Calculated properties

amorphous Y90Hf10 oxide was studied in r²SCAN+rVV10 (remark: a learned potential made the glass), where its density equals 5.531 g/cm³, its Young's modulus equals 118.168 GPa, its mean coordination of the cations equals 6.071, its mean bond length equals 2.261 Å and its formation energy equals -3.821 eV/atom.

Within r²SCAN+rVV10, melt-quenched amorphous Sn-Al-O (cation ratio Sn:Al = 78:22) (remark: a learned potential made the glass) is found to have a density of 5.982 g/cm³, a Young's modulus of 126.730 GPa, a mean coordination of the cations of 5.626, a mean bond length of 2.021 Å and a formation energy of -2.011 eV/atom.

amorphous Al57Si43 oxynitride with 26% N was studied in a learned potential, where its density equals 2.785 g/cm³, its number density equals 82.885 atoms/nm³ and its mean coordination of the cations equals 4.179.

Within r²SCAN+rVV10, amorphous As31Ge22Te47 (remark: a learned potential made the glass) is found to have a density of 5.27 g/cm³.

melt-quenched amorphous Se-Sb-Te (21 at.% Sb and 19 at.% Te, balance Se) was studied in r²SCAN+rVV10 (remark: a learned potential made the glass), where its density equals 5.170 g/cm³, its Young's modulus equals 17.938 GPa, its mean bond length equals 2.621 Å and its formation energy equals -0.043 eV/atom.

Within r²SCAN+rVV10, melt-quenched amorphous (Zr₀.₅₁Ti₀.₄₉)O₂ (remark: a learned potential made the glass) is found to have a density of 4.80 g/cm³.

Within r²SCAN+rVV10, melt-quenched amorphous Sb-Te-Ge (32 at.% Te and 13 at.% Ge, balance Sb) (remark: a learned potential made the glass) is found to have a density of 5.930 g/cm³, a Young's modulus of 27.091 GPa, a mean coordination of 2.943, a mean bond length of 2.837 Å and a formation energy of 0.081 eV/atom.

melt-quenched amorphous Hf-Al-Si-O (cation ratio Hf:Al:Si = 87:8:5) was studied in r²SCAN+rVV10 (remark: a learned potential made the glass), where its density equals 8.765 g/cm³, its Young's modulus equals 152.701 GPa, its mean coordination of the cations equals 6.179, its mean bond length equals 2.075 Å and its formation energy equals -3.650 eV/atom.

melt-quenched amorphous silicon lanthanum phosphorus oxide (Si₀.₆₆La₀.₂₉P₀.₀₅O₁.₈₈) was studied in r²SCAN+rVV10 (remark: a learned potential made the glass), where its density equals 3.635 g/cm³, its Young's modulus equals 57.328 GPa, its mean coordination of the cations equals 4.820, its mean bond length equals 1.978 Å and its formation energy equals -3.185 eV/atom.

amorphous In92Sn8 oxide was studied in r²SCAN+rVV10 (remark: a learned potential made the glass), where its density equals 6.911 g/cm³, its Young's modulus equals 117.848 GPa, its mean coordination of the cations equals 5.638, its mean bond length equals 2.158 Å and its formation energy equals -1.784 eV/atom.

amorphous Sb26Ge5Te69 was studied in r²SCAN+rVV10 (remark: a learned potential made the glass), where its density equals 5.855 g/cm³, its Young's modulus equals 22.853 GPa, its mean coordination equals 2.640, its mean bond length equals 2.873 Å and its formation energy equals 0.024 eV/atom.

melt-quenched amorphous Zr₂₃.₅Hf₁₅O₃₀.₈N₃₀.₈ was studied in r²SCAN+rVV10 (remark: a learned potential made the glass), where its density equals 7.28 g/cm³.